Crystal; Space group; Method; Result
AlAu3; C2/m; r2SCAN; "Au 5d electron count per atom (filled states) 9.7; occupied Au 5d band center relative to the Fermi level -5.03 eV; Al 3p electron count per atom (filled states) 2.5; occupied Al 3p band center relative to the Fermi level -4.65 eV"
Ag3HfS8Sc3; C2/m; r2SCAN; "Ag 4d electron count per atom (filled states) 9.8; Ag 4d-band center vs. VBM (occupied states) -3.19 eV; Sc 3d electron count per atom (filled states) 1.6; Hf 5d electron count per atom (filled states) 2.6; S 3p electron count per atom (filled states) 4.8; S 3p-band center vs. VBM (occupied states) -2.90 eV"
Br4Cl2OsRb2; C2/m; r²SCAN+rVV10; "Cl 3p electron count per atom (filled states) 5.4; Cl 3p-band center vs. VBM (occupied states) -3.51 eV"
EuK2O8PW; Ibca; r2SCAN; "W 5d electron count per atom (filled states) 3.2; W 5d-band center vs. VBM (occupied states) -3.75 eV; P 3p electron count per atom (filled states) 1.0; P 3p-band center vs. VBM (occupied states) -4.88 eV; O 2p electron count per atom (filled states) 4.9; O 2p-band center vs. VBM (occupied states) -2.35 eV"